DFT results

* HfF4(100) surface, reaction Hf* + 4 F* + 3 HBr(g) → Hf vacancy + HfFBr3(g) + 3 HF(g) at a top Hf atom (originally bonded to 6 F), periodic surface cell, 1.52 nm² in area: rev-vdW-DF2//r2SCAN+rVV10 (remark: r2SCAN+rVV10 missed its lab check on which materials etch) overall reaction energy per atom removed 3.35 eV
* fluorinated α-Al2O3(0001) with 10.2×10¹⁴ F/cm², reaction Al* + 3 F* + SiBr4(g) → Al vacancy + AlF2Br(g) + SiFBr3(g) at a top Al atom (originally bonded to 3 F and 3 O), reconstructed surface, 1.37 nm² cell: rev-vdW-DF2//r2SCAN+rVV10 (remark: r2SCAN+rVV10 missed its lab check on which materials etch; the starting site has a lower form; the surface has many rebuilt forms, and lower ones may exist) overall reaction energy per atom removed 3.79 eV
* five-coordinate site of α-AlF3(01-12), reaction Al* + 3 F* + 2 SiBr4(g) → Al vacancy + AlFBr2(g) + 2 SiFBr3(g) at a top Al atom (originally bonded to 5 F), periodic surface cell, 1.92 nm² in area: r2SCAN+rVV10 (remark: this method missed its lab check on which materials etch) overall reaction energy per atom removed 5.04 eV
* β-ZrF4(-111), reaction Zr* + 4 F* + 2 Si(CH3)3(OCH3)(g) → Zr vacancy + ZrF2(OCH3)2(g) + 2 SiF(CH3)3(g) at a top Zr atom (originally bonded to 6 F), 1.80 nm² cell: RPBE//r2SCAN+rVV10 (remark: r2SCAN+rVV10 missed its lab check on which materials etch) overall reaction energy per atom removed 0.22 eV
* fluorinated β-Ga2O3(010) with 11.6×10¹⁴ F/cm², reaction Ga* + 3 F* + 2 iPrOH(g) → Ga vacancy + GaF(OiPr)2(g) + 2 HF(g) at a top Ga atom (originally bonded to 3 F and 2 O), periodic surface cell, 1.37 nm² in area: r2SCAN+rVV10 (remark: this method missed its lab check on which materials etch; the surface is metastable, as it has a lower form) overall reaction energy per atom removed 5.33 eV
* amorphous HfO2 surface with an F coverage of 6.7 nm⁻², reaction Hf* + 4 F* + Zn(C2H5)2(g) → Hf vacancy + HfF3(C2H5)(g) + ZnF(C2H5)(g) at a top Hf atom (originally bonded to 5 F and 1 O), periodic surface cell, 1.19 nm² in area: HSE06-D3(BJ)//r2SCAN+rVV10 (remark: r2SCAN+rVV10 missed its lab check on which materials etch; one patch of a glass that a learned potential made; the surface is metastable, as it has a lower form) overall reaction energy per atom removed 5.00 eV
* clean wurtzite ZnO(10-10) surface, reaction Zn* + 2 H(Me2amd)(g) → Zn vacancy holding 2 H + Zn(Me2amd)2(g) (Me2amd = N,N'-dimethylacetamidinate) at a top Zn atom (originally bonded to 3 O), periodic surface cell, 1.34 nm² in area: rev-vdW-DF2//r2SCAN+rVV10 (remark: r2SCAN+rVV10 missed its lab check on which materials etch) overall reaction energy per atom removed 0.04 eV
* periodic bulk crystal of LaF3 (P-3c1), etch reaction LaF3(s) + 2 CH3OH(g) → LaF(OCH3)2(g) + 2 HF(g): ωB97M-V//r2SCAN+rVV10 (remark: only r2SCAN+rVV10 has a lab check's verdict) overall reaction energy per atom removed 6.02 eV